Simulation summary

crystal  symmetry  case  functional  remark  result
rhodium aluminide (RhAl)  Pm-3m  free-standing 0.63 nm thick (110) film, 3 atomic layers thick, top surface covered by an ordered oxygen overlayer at 8 atoms nm⁻²  DFT-r2SCAN  this method missed its lab check on elements' work functions  work function (mean of the top and bottom faces) 5.37 eV
an adlayer of IrCp on Al/Ir-terminated IrAl(110)  -  1.79 nm² cell  rev-vdW-DF2  -  work function (5.6 per nm²) 4.11 eV; mean Bader charge per adsorbate (5.6 per nm²) -0.41 e